Simulation summary

At the DFT-r2SCAN level, AgPtMg$_{6}$ [R$\bar{3}$m] shows a permittivity at 633 nm (ε1) of -9.4 and a permittivity at 633 nm (ε2) of 27.
At the DFT-r2SCAN level, Cu3Au4Ga [Pmma] shows a permittivity at 633 nm (ε1) of -11 and a permittivity at 633 nm (ε2) of 6.5.
According to DFT-r2SCAN, Al$_{4}$InLa$_{5}$ [P4/mmm] has a permittivity at 633 nm (ε1) of -4.2 and a permittivity at 633 nm (ε2) of 20.
At the r2SCAN+rVV10 level, PdLa$_{5}$Se$_{4}$ [I4/mmm] shows a permittivity at 633 nm (ε1) of 0.87 and a permittivity at 633 nm (ε2) of 4.4.
At the DFT-r2SCAN level, AlNi$_{3}$Sc$_{2}$ [P6$_{3}$/mmc] shows a permittivity at 633 nm (ε1) of -7.0 and a permittivity at 633 nm (ε2) of 26.
According to DFT-r2SCAN, SnGa$_{3}$Rh$_{4}$Ca$_{2}$ [P$\bar{4}$m2] has a permittivity at 633 nm (ε1) of -6.2 and a permittivity at 633 nm (ε2) of 17.
At the DFT-r2SCAN level, CuNiCoS4 [Imma] shows a permittivity at 633 nm (ε1) of 8.7 and a permittivity at 633 nm (ε2) of 15.
At the DFT-r2SCAN level, SnPd$_{2}$La$_{2}$ [P4/mbm] shows a permittivity at 633 nm (ε1) of -0.95 and a permittivity at 633 nm (ε2) of 13.
At the DFT-r2SCAN level, Ga3Ge [I4/mmm] shows a permittivity at 633 nm (ε1) of -51 and a permittivity at 633 nm (ε2) of 37.
At the r2SCAN+rVV10 level, InGe$_{2}$SbTe$_{5}$ [P3m1] shows a permittivity at 633 nm (ε1) of 15 and a permittivity at 633 nm (ε2) of 32.
According to DFT-r2SCAN, TiLaN$_{2}$ [Pmmn] has a permittivity at 633 nm (ε1) of -0.16 and a permittivity at 633 nm (ε2) of 5.7.
According to DFT-r2SCAN, ZnNi$_{8}$Ge$_{2}$ [C2/m] has a permittivity at 633 nm (ε1) of -7.8 and a permittivity at 633 nm (ε2) of 16.